Relaxed structures from a DFT study of C on P's site at the Ga core of the 30° Shockley partial in GaP (F-43m)

They can include metastable forms and reference structures, such as a clean host or a free molecule. Learned potentials proposed many of the starting structures, and made any amorphous part.

The defect in the perfect supercell (CGa288P287), relaxed in r2SCAN:
576
Lattice="20.0321 -18.8864 0 20.0321 18.8864 0 0 0 15.4207" pbc="T T T"
Ga 22.252 -15.741 -0.001
P 22.257 -13.379 -0.001
Ga 17.805 -12.595 -0.001
Ga 24.483 -12.589 -0.001
P 11.13 -10.233 0
P 17.807 -10.232 -0.001
P 24.487 -10.228 -0.001
Ga 13.355 -9.446 0
Ga 20.033 -9.444 0
P 13.355 -7.082 0
P 20.034 -7.082 0
Ga 8.901 -6.297 0
Ga 15.582 -6.295 0
Ga 22.262 -6.296 0
P 8.901 -3.934 -0.001
P 15.582 -3.932 0
P 22.266 -3.934 0
Ga 24.497 -3.152 -0.001
Ga 4.442 -3.149 -0.001
Ga 11.127 -3.147 0
Ga 17.81 -3.146 0
P 4.447 -0.786 -0.001
P 11.128 -0.784 -0.001
P 17.808 -0.784 0
P 24.491 -0.79 -0.001
Ga 6.673 0.002 -0.001
Ga 13.354 0.004 0
Ga 20.036 0 0
P 6.676 2.364 -0.001
P 13.353 2.367 -0.001
P 20.034 2.362 0
P 26.715 2.354 -0.001
Ga 22.261 3.146 0
Ga 28.943 3.134 -0.001
Ga 8.901 3.155 -0.001
Ga 15.579 3.157 0
P 8.904 5.517 -0.001
P 22.259 5.508 0
P 28.938 5.5 0
Ga 17.804 6.302 -0.001
Ga 24.486 6.292 0
Ga 31.163 6.289 0
P 24.483 8.654 0
Ga 20.028 9.446 0
Ga 26.71 9.439 0
P 26.708 11.802 -0.001
Ga 15.558 12.607 0.005
Ga 22.25 12.591 -0.001
Ga 18.915 -15.742 1.926
P 18.919 -13.379 1.927
P 25.596 -13.376 1.927
Ga 14.468 -12.597 1.926
Ga 21.144 -12.591 1.927
P 14.468 -10.233 1.927
P 21.147 -10.229 1.927
P 27.824 -10.225 1.926
Ga 10.016 -9.447 1.928
Ga 16.694 -9.445 1.927
Ga 23.374 -9.441 1.926
Ga 30.049 -9.429 1.925
P 10.015 -7.083 1.927
P 16.695 -7.082 1.927
P 23.377 -7.08 1.927
P 30.054 -7.072 1.919
Ga 12.241 -6.296 1.928
Ga 18.922 -6.295 1.928
Ga 25.606 -6.294 1.924
Ga 32.287 -6.28 1.915
P 5.559 -3.935 1.926
P 12.242 -3.933 1.927
P 18.924 -3.933 1.928
P 25.63 -3.933 1.916
P 32.265 -3.927 1.858
Ga 27.874 -3.158 1.895
Ga 34.489 -3.167 1.915
Ga 7.785 -3.147 1.927
Ga 14.468 -3.146 1.928
Ga 21.153 -3.149 1.928
P 1.104 -0.788 1.924
P 7.788 -0.785 1.927
P 14.467 -0.783 1.927
P 21.15 -0.786 1.928
P 27.835 -0.796 1.92
P 34.494 -0.796 1.919
Ga 3.33 -0.002 1.926
Ga 10.013 0.004 1.927
Ga 16.694 0.004 1.928
Ga 23.379 -0.004 1.927
Ga 30.073 -0.047 1.896
Ga 36.713 -0.008 1.925
P 30.058 2.33 1.917
P 3.335 2.36 1.926
P 10.014 2.366 1.926
P 16.692 2.367 1.927
P 23.374 2.359 1.927
P 36.723 2.357 1.926
Ga 5.56 3.149 1.927
Ga 25.603 3.141 1.926
Ga 32.276 3.135 1.923
Ga 12.24 3.157 1.926
Ga 18.92 3.15 1.928
P 12.239 5.519 1.925
P 18.918 5.512 1.927
P 25.599 5.504 1.927
P 32.275 5.501 1.926
Ga 7.789 6.301 1.927
Ga 14.461 6.319 1.921
Ga 21.145 6.296 1.928
Ga 27.826 6.287 1.928
P 14.455 8.683 1.912
P 21.143 8.657 1.927
P 27.823 8.651 1.928
Ga 23.369 9.442 1.928
Ga 16.685 9.453 1.925
P 16.686 11.81 1.924
P 23.367 11.804 1.926
Ga 18.908 12.595 1.925
Ga 25.593 12.589 1.927
P 18.891 14.955 1.911
Ga 21.121 15.736 1.92
Ga 28.944 -6.297 3.849
P 28.947 -3.936 3.849
Ga 24.508 -3.153 3.847
Ga 31.176 -3.16 3.817
P 31.167 -0.797 3.849
Ga 26.724 -0.012 3.85
Ga 33.391 -0.011 3.848
Ga 28.947 3.125 3.847
P 15.575 5.522 3.85
P 22.245 14.953 3.849
P 20.03 -16.526 3.854
Ga 22.254 -15.739 3.854
P 15.582 -13.38 3.854
P 22.257 -13.377 3.854
Ga 17.806 -12.592 3.854
Ga 24.483 -12.589 3.855
P 11.13 -10.234 3.854
P 17.808 -10.23 3.854
P 24.485 -10.229 3.855
Ga 13.355 -9.446 3.855
Ga 20.034 -9.442 3.855
Ga 26.712 -9.44 3.854
P 13.355 -7.083 3.855
P 20.036 -7.08 3.855
P 26.715 -7.081 3.854
Ga 8.901 -6.297 3.855
Ga 15.582 -6.295 3.855
Ga 22.264 -6.295 3.855
P 8.9 -3.934 3.855
P 15.583 -3.932 3.855
P 22.274 -3.933 3.852
P 35.605 -3.933 3.852
Ga 4.44 -3.149 3.852
Ga 11.126 -3.147 3.855
Ga 17.811 -3.145 3.857
P 4.446 -0.787 3.853
P 11.127 -0.784 3.854
P 17.808 -0.783 3.856
P 24.494 -0.79 3.853
P 37.833 -0.788 3.853
Ga 6.672 0 3.854
Ga 13.353 0.005 3.855
Ga 20.037 0 3.856
Ga 40.057 -0.002 3.854
P 6.675 2.362 3.854
P 13.352 2.367 3.854
P 20.034 2.362 3.855
P 26.717 2.352 3.853
P 33.389 2.355 3.853
Ga 22.262 3.146 3.856
Ga 35.612 3.143 3.854
Ga 8.9 3.151 3.855
Ga 15.578 3.158 3.853
P 8.902 5.512 3.854
P 22.259 5.508 3.855
P 28.941 5.493 3.852
Ga 11.127 6.304 3.854
Ga 17.803 6.301 3.854
Ga 24.486 6.291 3.856
Ga 31.163 6.287 3.854
P 11.127 8.663 3.853
P 17.801 8.661 3.852
P 24.483 8.654 3.855
Ga 20.027 9.446 3.854
Ga 26.71 9.438 3.856
Ga 13.352 9.454 3.852
P 13.351 11.812 3.853
P 20.026 11.807 3.852
P 26.708 11.801 3.855
Ga 15.576 12.593 3.854
Ga 22.251 12.591 3.854
Ga 17.795 15.736 3.852
Ga 18.917 -15.741 5.782
P 18.919 -13.378 5.782
P 25.596 -13.376 5.782
Ga 14.469 -12.595 5.782
Ga 21.145 -12.591 5.783
P 14.469 -10.231 5.782
P 21.147 -10.229 5.782
P 27.823 -10.227 5.783
Ga 16.695 -9.444 5.783
Ga 23.373 -9.442 5.783
Ga 30.049 -9.438 5.783
P 10.015 -7.085 5.782
P 16.696 -7.081 5.782
P 23.376 -7.081 5.783
P 30.05 -7.079 5.783
Ga 12.241 -6.296 5.782
Ga 18.923 -6.294 5.783
Ga 25.605 -6.296 5.784
Ga 32.276 -6.29 5.784
P 5.555 -3.935 5.782
P 12.241 -3.933 5.782
P 18.929 -3.932 5.782
P 25.61 -3.936 5.783
P 32.269 -3.93 5.782
Ga 27.84 -3.155 5.783
Ga 34.495 -3.153 5.783
Ga 7.782 -3.148 5.782
Ga 14.468 -3.145 5.783
Ga 21.161 -3.149 5.783
P 1.108 -0.787 5.782
P 7.786 -0.786 5.782
P 14.467 -0.782 5.782
P 21.152 -0.787 5.783
P 27.831 -0.793 5.783
P 34.498 -0.789 5.782
Ga 3.332 -0.001 5.782
Ga 10.012 0.002 5.782
Ga 16.693 0.007 5.783
Ga 23.382 -0.006 5.783
Ga 30.06 -0.017 5.783
Ga 36.722 -0.005 5.782
P 30.055 2.348 5.782
P 3.336 2.361 5.782
P 10.013 2.364 5.782
P 16.69 2.37 5.782
P 23.377 2.357 5.782
P 36.725 2.359 5.782
Ga 5.561 3.149 5.782
Ga 25.606 3.138 5.783
Ga 32.278 3.138 5.783
Ga 12.239 3.154 5.783
Ga 18.919 3.151 5.783
P 12.239 5.515 5.782
P 18.916 5.512 5.782
P 25.6 5.502 5.782
P 32.276 5.503 5.782
Ga 7.789 6.299 5.783
Ga 14.464 6.304 5.783
Ga 21.144 6.297 5.783
Ga 27.829 6.28 5.783
P 27.825 8.646 5.782
P 14.463 8.664 5.783
P 21.141 8.659 5.782
Ga 16.689 9.447 5.783
Ga 23.368 9.443 5.783
Ga 30.048 9.438 5.782
P 16.69 11.807 5.782
P 23.366 11.805 5.782
Ga 18.914 12.592 5.783
Ga 25.592 12.589 5.782
P 18.912 14.953 5.782
Ga 21.136 15.737 5.782
P 20.03 -16.526 7.71
Ga 22.254 -15.739 7.71
P 15.582 -13.38 7.71
P 22.257 -13.377 7.71
Ga 17.806 -12.592 7.711
Ga 24.483 -12.589 7.711
P 11.13 -10.235 7.71
P 17.808 -10.23 7.71
P 24.485 -10.228 7.711
Ga 13.355 -9.446 7.71
Ga 20.035 -9.442 7.711
Ga 26.712 -9.44 7.712
P 13.356 -7.083 7.71
P 20.036 -7.08 7.71
P 26.715 -7.081 7.712
Ga 8.901 -6.297 7.71
Ga 15.582 -6.295 7.71
Ga 22.264 -6.295 7.712
Ga 28.944 -6.297 7.718
P 8.9 -3.934 7.709
P 15.583 -3.932 7.709
P 22.274 -3.933 7.713
P 28.947 -3.936 7.717
P 35.605 -3.933 7.712
Ga 24.508 -3.152 7.72
Ga 31.176 -3.159 7.749
Ga 4.44 -3.149 7.712
Ga 11.126 -3.147 7.71
Ga 17.811 -3.145 7.709
P 4.446 -0.787 7.71
P 11.127 -0.784 7.71
P 17.808 -0.783 7.709
P 24.494 -0.79 7.713
P 31.168 -0.797 7.716
P 37.833 -0.788 7.711
Ga 6.672 0 7.71
Ga 13.353 0.005 7.71
Ga 20.037 0 7.71
Ga 26.724 -0.012 7.717
Ga 33.391 -0.011 7.717
Ga 40.057 -0.002 7.711
P 6.675 2.362 7.71
P 13.352 2.367 7.711
P 20.034 2.362 7.709
P 26.717 2.352 7.712
P 33.389 2.355 7.711
Ga 22.262 3.146 7.71
Ga 28.947 3.125 7.719
Ga 35.612 3.143 7.711
Ga 8.9 3.151 7.711
Ga 15.577 3.159 7.713
P 8.902 5.512 7.71
P 15.575 5.522 7.715
P 22.259 5.508 7.709
P 28.941 5.493 7.713
Ga 11.127 6.303 7.711
Ga 17.803 6.301 7.711
Ga 24.486 6.291 7.71
Ga 31.163 6.287 7.711
P 11.127 8.663 7.712
P 17.801 8.661 7.712
P 24.483 8.654 7.709
Ga 20.027 9.446 7.711
Ga 26.71 9.438 7.709
Ga 13.352 9.454 7.714
P 13.351 11.812 7.713
P 20.027 11.807 7.712
P 26.708 11.801 7.709
Ga 15.576 12.593 7.712
Ga 22.251 12.591 7.711
P 22.245 14.953 7.715
Ga 17.796 15.736 7.713
Ga 18.915 -15.742 9.638
P 18.919 -13.379 9.638
P 25.596 -13.376 9.638
Ga 14.468 -12.597 9.639
Ga 21.144 -12.591 9.638
P 14.469 -10.233 9.638
P 21.148 -10.229 9.638
P 27.824 -10.225 9.639
Ga 10.016 -9.447 9.637
Ga 16.694 -9.445 9.638
Ga 23.375 -9.441 9.639
Ga 30.049 -9.429 9.641
P 10.016 -7.083 9.637
P 16.695 -7.082 9.637
P 23.377 -7.08 9.639
P 30.054 -7.072 9.647
Ga 12.241 -6.296 9.637
Ga 18.922 -6.295 9.638
Ga 25.606 -6.294 9.643
P 5.56 -3.935 9.638
P 12.242 -3.933 9.637
P 18.924 -3.933 9.637
P 25.63 -3.933 9.649
Ga 7.785 -3.147 9.638
Ga 14.469 -3.146 9.637
Ga 21.153 -3.149 9.638
P 1.104 -0.788 9.639
P 7.788 -0.785 9.638
P 14.468 -0.783 9.637
P 21.15 -0.787 9.638
P 27.836 -0.796 9.645
P 34.494 -0.796 9.646
Ga 3.33 -0.002 9.639
Ga 10.013 0.004 9.638
Ga 16.694 0.004 9.638
Ga 23.379 -0.004 9.639
Ga 36.713 -0.008 9.64
P 30.058 2.33 9.648
P 3.335 2.36 9.638
P 10.014 2.366 9.638
P 16.692 2.367 9.638
P 23.374 2.359 9.637
P 36.724 2.357 9.638
Ga 5.56 3.149 9.638
Ga 25.603 3.141 9.639
Ga 32.276 3.135 9.642
Ga 12.24 3.157 9.639
Ga 18.92 3.15 9.638
P 12.239 5.519 9.64
P 18.918 5.512 9.638
P 25.599 5.504 9.637
P 32.275 5.501 9.638
Ga 7.789 6.301 9.639
Ga 14.461 6.319 9.645
Ga 21.145 6.296 9.638
Ga 27.826 6.287 9.637
P 21.143 8.657 9.637
P 27.823 8.651 9.637
Ga 23.369 9.442 9.637
Ga 16.686 9.452 9.641
P 16.686 11.81 9.642
P 23.368 11.804 9.638
Ga 18.908 12.595 9.64
Ga 25.593 12.589 9.637
Ga 21.121 15.736 9.644
Ga 32.287 -6.28 9.652
P 32.265 -3.927 9.706
Ga 27.874 -3.158 9.672
Ga 34.489 -3.167 9.651
Ga 30.074 -0.047 9.67
P 14.455 8.684 9.654
P 18.891 14.955 9.653
P 20.027 -16.53 11.566
Ga 22.252 -15.74 11.566
P 15.581 -13.383 11.566
P 22.257 -13.379 11.566
Ga 17.805 -12.595 11.566
Ga 24.483 -12.588 11.567
P 11.13 -10.233 11.565
P 17.807 -10.232 11.565
P 24.487 -10.228 11.567
Ga 13.355 -9.446 11.565
Ga 20.033 -9.444 11.566
Ga 26.714 -9.436 11.569
P 13.355 -7.082 11.565
P 20.034 -7.082 11.565
P 26.717 -7.078 11.567
Ga 8.902 -6.297 11.565
Ga 15.582 -6.295 11.565
Ga 22.262 -6.296 11.566
Ga 28.943 -6.282 11.584
P 8.901 -3.934 11.565
P 15.582 -3.932 11.565
P 22.266 -3.934 11.565
P 29.01 -3.93 11.596
P 35.549 -3.926 11.61
Ga 24.497 -3.152 11.567
Ga 4.443 -3.148 11.565
Ga 11.127 -3.147 11.565
Ga 17.81 -3.146 11.565
P 31.181 -0.858 11.594
P 4.447 -0.786 11.565
P 11.128 -0.784 11.565
P 17.808 -0.784 11.565
P 24.491 -0.79 11.566
P 37.825 -0.793 11.568
Ga 6.673 0.002 11.566
Ga 13.354 0.004 11.565
Ga 20.036 0 11.566
Ga 26.723 -0.011 11.573
Ga 33.377 -0.016 11.584
Ga 40.049 -0.006 11.567
P 6.676 2.364 11.565
P 13.353 2.367 11.565
P 20.034 2.362 11.565
P 26.715 2.354 11.566
P 33.387 2.352 11.567
Ga 22.261 3.146 11.566
Ga 28.943 3.135 11.566
Ga 35.608 3.138 11.568
Ga 8.901 3.155 11.566
Ga 15.579 3.157 11.566
P 8.904 5.517 11.566
P 15.577 5.519 11.566
P 22.259 5.508 11.565
P 28.938 5.5 11.564
Ga 11.128 6.313 11.568
Ga 17.804 6.302 11.566
Ga 24.486 6.292 11.565
Ga 31.163 6.289 11.565
P 11.13 8.674 11.569
P 17.802 8.662 11.566
P 24.483 8.655 11.565
Ga 20.028 9.446 11.565
Ga 26.71 9.439 11.565
Ga 13.341 9.501 11.586
P 20.026 11.806 11.566
P 26.708 11.802 11.565
P 13.326 11.865 11.61
Ga 15.557 12.607 11.562
Ga 22.251 12.591 11.566
P 22.249 14.952 11.566
Ga 17.749 15.732 11.585
Ga 31.32 -3.262 11.834
Ga 18.903 -15.755 13.493
P 18.914 -13.388 13.493
P 25.602 -13.369 13.493
Ga 14.468 -12.595 13.493
Ga 21.14 -12.596 13.493
P 14.469 -10.231 13.493
P 21.144 -10.233 13.493
P 27.842 -10.205 13.493
Ga 10.016 -9.447 13.493
Ga 16.694 -9.444 13.493
Ga 23.371 -9.444 13.493
Ga 30.071 -9.386 13.493
P 10.016 -7.083 13.492
P 16.695 -7.082 13.493
P 23.373 -7.083 13.493
P 30.101 -7.022 13.493
Ga 12.242 -6.296 13.493
Ga 18.922 -6.295 13.493
Ga 25.601 -6.296 13.494
Ga 32.273 -5.964 13.494
P 5.56 -3.935 13.492
P 12.242 -3.933 13.492
P 18.924 -3.933 13.493
P 25.608 -3.936 13.493
C 32.276 -3.933 13.493
Ga 34.187 -3.26 13.493
Ga 27.845 -3.169 13.493
Ga 7.786 -3.148 13.493
Ga 14.468 -3.146 13.493
Ga 21.153 -3.149 13.493
P 34.464 -0.857 13.492
P 1.107 -0.787 13.492
P 7.788 -0.785 13.492
P 14.468 -0.783 13.493
P 21.149 -0.787 13.493
P 27.838 -0.798 13.493
Ga 3.332 0 13.493
Ga 10.013 0.003 13.493
Ga 16.694 0.004 13.493
Ga 23.378 -0.004 13.493
Ga 30.074 -0.017 13.493
Ga 36.682 -0.042 13.493
P 36.711 2.333 13.492
P 3.338 2.363 13.492
P 10.015 2.366 13.493
P 16.692 2.367 13.493
P 23.374 2.359 13.493
P 30.053 2.35 13.492
Ga 25.603 3.142 13.493
Ga 32.275 3.14 13.493
Ga 5.564 3.155 13.493
Ga 12.24 3.156 13.493
Ga 18.92 3.151 13.493
P 12.24 5.518 13.493
P 18.918 5.512 13.493
P 25.599 5.505 13.493
P 32.275 5.505 13.492
Ga 7.797 6.317 13.493
Ga 14.463 6.314 13.493
Ga 21.145 6.297 13.493
Ga 27.826 6.287 13.493
P 14.462 8.675 13.493
P 21.143 8.658 13.492
P 27.823 8.651 13.492
Ga 23.369 9.442 13.493
Ga 16.687 9.458 13.493
P 16.68 11.815 13.493
P 23.368 11.804 13.492
Ga 18.903 12.592 13.493
Ga 25.593 12.589 13.493
P 18.903 14.952 13.492
Ga 21.128 15.737 13.492
Ga 31.319 -3.261 15.153
P 20.026 -16.53 15.419
P 15.581 -13.383 15.419
Ga 26.714 -9.436 15.418
P 26.717 -7.078 15.419
Ga 28.943 -6.282 15.403
P 29.01 -3.93 15.39
P 35.548 -3.927 15.374
P 31.181 -0.858 15.391
P 37.825 -0.793 15.417
Ga 26.723 -0.011 15.414
Ga 33.377 -0.016 15.402
Ga 40.049 -0.006 15.418
P 33.387 2.352 15.418
Ga 35.608 3.138 15.418
P 15.577 5.519 15.419
Ga 11.128 6.313 15.418
P 11.13 8.674 15.418
P 17.802 8.662 15.419
Ga 13.341 9.5 15.402
P 20.026 11.807 15.419
P 13.327 11.865 15.376
P 22.248 14.952 15.418
Ga 17.749 15.732 15.4
